DFT results

[rVV10] ordered AlTe₀.₅Se₀.₅ [No. 160]: elastic constant C13 = 11.26 GPa, elastic constant C33 = 35.14 GPa, elastic constant C44 = 8.59 GPa, Poisson's ratio (Hill average) = 0.261
[AM05] YAlN₂ [No. 166]: elastic constant C13 = 96.19 GPa, elastic constant C33 = 411.8 GPa, elastic constant C44 = 112.5 GPa, Poisson's ratio (Hill average) = 0.267, longitudinal speed of sound in a polycrystal = 8.024 km/s, transverse speed of sound in a polycrystal = 4.523 km/s
[r²SCAN] B2PN [P-4m2]: elastic constant C13 = 110.6 GPa, elastic constant C33 = 520.9 GPa, elastic constant C44 = 250.6 GPa
[revPBE+D3(BJ)] ordered AlAs₀.₅Sb₀.₅ [No. 160]: elastic constant C13 = 34.01 GPa, elastic constant C33 = 130.4 GPa, elastic constant C44 = 31.70 GPa
[GGA-PBEsol] ordered Hf₀.₅Zr₀.₅N [No. 123]: elastic constant C13 = 104.6 GPa, elastic constant C33 = 626.0 GPa, elastic constant C44 = 123.6 GPa, Poisson's ratio (Hill average) = 0.249, longitudinal speed of sound in a polycrystal = 6.876 km/s, transverse speed of sound in a polycrystal = 3.973 km/s
[PBE+D3(BJ)] MoSeTe [No. 187]: elastic constant C13 = 14.93 GPa, elastic constant C33 = 68.98 GPa, elastic constant C44 = 26.94 GPa, Poisson's ratio (Hill average) = 0.189
[GGA-PBEsol] scandium aluminate (ScAlO₃) [No. 161]: elastic constant C13 = 99.30 GPa, elastic constant C33 = 254.4 GPa, elastic constant C44 = 103.8 GPa, Poisson's ratio (Hill average) = 0.270, longitudinal speed of sound in a polycrystal = 8.948 km/s, transverse speed of sound in a polycrystal = 5.026 km/s [experiment: ScAlO3 (Pnma): longitudinal speed of sound 9.25 km/s (polycrystal, bulk density 4.15 g/cm3), transverse speed of sound 4.86 km/s (polycrystal, bulk density 4.15 g/cm3)]
[PBEsol+U] ordered ZnSe₀.₅Te₀.₅ [No. 156]: elastic constant C13 = 31.89 GPa, elastic constant C33 = 108.7 GPa, elastic constant C44 = 20.59 GPa
[GGA-PBE] WC-type tungsten mononitride: elastic constant C13 = 259.3 GPa, elastic constant C33 = 692.3 GPa, elastic constant C44 = 106.9 GPa
[GGA-PBEsol] WSiC₂ [No. 156]: elastic constant C13 = 130.5 GPa, elastic constant C33 = 496.1 GPa, elastic constant C44 = 72.26 GPa, Drude plasma energy (mean over directions) = 3.822 eV, Drude plasma energy (in the basal plane) = 3.754 eV, Drude plasma energy (along c) = 3.955 eV
[PBE+D3(BJ)] ordered In₀.₅Ga₀.₅S [No. 160]: elastic constant C13 = 11.72 GPa, elastic constant C33 = 37.20 GPa, elastic constant C44 = 11.79 GPa
[GGA-PBEsol] WP [I41md]: elastic constant C13 = 187.7 GPa, elastic constant C33 = 347.9 GPa, elastic constant C44 = 116.6 GPa, Poisson's ratio (Hill average) = 0.295, longitudinal speed of sound in a polycrystal = 5.852 km/s, transverse speed of sound in a polycrystal = 3.155 km/s
[GGA-PBE] ordered Nb₀.₅Ta₀.₅C [No. 123]: elastic constant C13 = 129.4 GPa, elastic constant C33 = 684.2 GPa, elastic constant C44 = 172.2 GPa, Poisson's ratio (Hill average) = 0.222, longitudinal speed of sound in a polycrystal = 7.381 km/s, transverse speed of sound in a polycrystal = 4.415 km/s
[GGA-PBE] WRu₂ [No. 164]: elastic constant C13 = 150.3 GPa, elastic constant C33 = 504.1 GPa, elastic constant C44 = 57.43 GPa, Poisson's ratio (Hill average) = 0.370, longitudinal speed of sound in a polycrystal = 5.268 km/s, transverse speed of sound in a polycrystal = 2.394 km/s
[GGA-PBEsol] NbVC2 [P4/mmm]: elastic constant C13 = 125.5 GPa, elastic constant C33 = 698.0 GPa, elastic constant C44 = 181.4 GPa, Poisson's ratio (Hill average) = 0.221, longitudinal speed of sound in a polycrystal = 9.323 km/s, transverse speed of sound in a polycrystal = 5.581 km/s